According to r2SCAN, of the electrons alone, at long wavelengths, trigonal RbGa(SeO₄)₂ (space group P321) has a real part of the refractive index of 1.660 and a linear birefringence of 0.041.

According to r2SCAN, of the electrons alone, at long wavelengths, hexagonal lutetium borate (space group P6₃22) has a real part of the refractive index of 1.804 and a linear birefringence of 0.036.

At the r2SCAN, of the electrons alone, at long wavelengths level, monoclinic KHoTi₂O₆ (space group C2/m) shows a real part of the refractive index of 2.372 and a linear birefringence of 0.055.

According to r2SCAN, of the electrons alone, at long wavelengths, NaDyTi2O6 (space group Pmn21) has a real part of the refractive index of 2.345 and a linear birefringence of 0.107.

At the r2SCAN, of the electrons alone, at long wavelengths level, Ba2SmTaO6 (space group I4/m) shows a real part of the refractive index of 2.076 and a linear birefringence of 0.022.

At the r2SCAN, of the electrons alone, at long wavelengths level, orthorhombic strontium hafnium sulfide (space group Pnma) shows a real part of the refractive index of 2.556 and a linear birefringence of 0.234.

According to r2SCAN, of the electrons alone, at long wavelengths, trigonal Ag₃In(CN)₆ (space group P-31m) has a real part of the refractive index of 1.748 and a linear birefringence of 0.008.

According to r2SCAN, of the electrons alone, tetragonal lithium perrhenate (space group I4₁/a) has a real part of the refractive index of 1.745 and a linear birefringence of 0.059.

At the r2SCAN, of the electrons alone, at long wavelengths level, elpasolite Cs₂NaBiF₆ shows a real part of the refractive index of 1.550 and a linear birefringence of 0.000.

At the r2SCAN, of the electrons alone, at long wavelengths level, rhombohedral beryllium phosphorus nitride (space group R-3) shows a real part of the refractive index of 2.052 and a linear birefringence of 0.022.

At the r2SCAN, of the electrons alone, at long wavelengths level, orthorhombic Sc₂WO₆ (space group P2₁2₁2) shows a real part of the refractive index of 2.202 and a linear birefringence of 0.087.

According to r2SCAN, of the electrons alone, at long wavelengths, tetragonal bismuth(III) phosphate (space group I4₁/amd) has a real part of the refractive index of 1.983 and a linear birefringence of 0.135.

At the r2SCAN, of the electrons alone, at long wavelengths level, tetragonal Hg₂SnS₄ (space group I-4) shows a real part of the refractive index of 2.664 and a linear birefringence of 0.035.

According to r2SCAN, of the electrons alone, at long wavelengths, rhombohedral CaMgZr₂N₄ (space group R-3m) has a real part of the refractive index of 2.848 and a linear birefringence of 0.357.

At the r2SCAN, of the electrons alone, at long wavelengths level, zabuyelite (lithium carbonate) (space group C2/c) shows a real part of the refractive index of 1.528 and a linear birefringence of 0.142. As measured, it has a refractive index of 1.43 (monoclinic, at 589 nm, lower of two listed values).

According to r2SCAN, of the electrons alone, at long wavelengths, Cs2LiF3 (space group Cmcm) has a real part of the refractive index of 1.506 and a linear birefringence of 0.012.